Simulation summary

Mo2NiCuAl4 [Amm2]; r²SCAN+rVV10; mean density of states in a window of roughly ±0.2 eV centred on E$_{F}$ 0.558 states/eV per atom
CaTlO3 [Pm-3m]; SCAN; mean density of states in a window of roughly ±0.2 eV centred on E$_{F}$ 0.175 states/eV per atom
Co$_{2}$AlSn$_{2}$ [P-3m1, no. 164], +2% biaxial strain in the (10-10) plane; WC; mean density of states in a window of roughly ±0.2 eV centred on E$_{F}$ 0.376 states/eV per atom
FeIr$_{4}$Ni$_{4}$ [I4/mmm, no. 139]; PBEsol; mean density of states in a window of roughly ±0.2 eV centred on E$_{F}$ 1.215 states/eV per atom; spin polarization P close to the Fermi level 4.77 %; largest on-site spin moment 2.357 μB